r2SCAN with HSE06 band edges gives MnNi3/4H-SiC(000-1) (remark: this method failed its lab check) an n-type SBH of 0.49 eV and a p-type SBH of 2.64 eV.
r2SCAN+rVV10 with HSE06 band edges gives a NbSe2 contact to MoSSe monolayer (Se side down) (remark: this method failed a lab check: a barrier's change between two contacts, against spectra) an n-type SBH of 1.734 eV and a p-type SBH of 0.213 eV.
r2SCAN+rVV10 with HSE06 band edges predicts that a Ti(0001) contact to ZrNCl monolayer (remark: the sheet didn't stay whole; this method failed a lab check: a barrier's change between two contacts, against spectra) has an n-type SBH of -0.327 eV and a p-type SBH of 3.208 eV.
r2SCAN with HSE06 band edges predicts that HfB2 on GaSb(110) (remark: this method failed a lab check: a barrier's change between two contacts on one III–V crystal; this method failed a lab check: a barrier's change between two nitrides or other such compounds on Si or Ge) has an n-type SBH of 0.38 eV and a p-type SBH of 0.15 eV.
r2SCAN+rVV10 with HSE06 band edges gives Pm-3m NdCd(110) on P212121 KAs(001) (remark: this method failed a lab check: a barrier's change between two metals on one substrate; 4f levels left out) an n-type SBH of 0.67 eV and a p-type SBH of 0.68 eV.
r2SCAN with HSE06 band edges predicts that CaSi/Si(100), with segregated P (remark: this method failed its lab check) has an n-type SBH of 0.26 eV and a p-type SBH of 0.86 eV.
r2SCAN+rVV10 with HSE06 band edges predicts that Im-3m Ra(110) on P42/mnm GeO2(100) (remark: this method failed a lab check: a barrier's change between two metals on one substrate) has an n-type SBH of 0.23 eV and a p-type SBH of 3.52 eV.
r2SCAN with HSE06 band edges predicts that NiSi on Si(001), with segregated Zr (remark: this method failed its lab check) has an n-type SBH of 0.43 eV and a p-type SBH of 0.69 eV.